Computed values

CdMgSe2 in P4/mmm; DFT (PBEsol) (remark: without LO-TO splitting); top optical phonon 181 cm-1
AgNCO in Cmcm, +1% biaxial strain in the (100) plane; rVV10; volume 15.2 Å³/atom
CaScTiPt$_2$ in I$\bar{4}$m2; HSE06 hybrid DFT; elastic constant C33 146.4 GPa; elastic constant C44 29.29 GPa; Poisson's ratio (Hill average) 0.383; longitudinal speed of sound in a polycrystal 4.172 km/s; transverse speed of sound in a polycrystal 1.815 km/s; elastic Debye temperature 220.5 K
Lu$_2$GaAl$_2$N$_5$ in I$\bar{4}$m2; DFT (PBEsol) (remark: without LO-TO splitting); top optical phonon 702 cm-1
Ba$_4$PtP in P2/m; DFT (PBEsol); volume 45.6 Å³/atom
Sc3AsS2Se4 in Cm, +0.75% uniaxial strain along [010]; HSE06+D3(BJ); volume 21.6 Å³/atom
Ba$_4$PI$_5$ in C2/m; PET-OMat-S (machine-learned potential); bulk modulus 11 GPa
Al2In2PAsSb2 in Cm, -1.5% uniaxial strain along [100]; BEEF-vdW (remark: without LO-TO splitting); top optical phonon 342 cm-1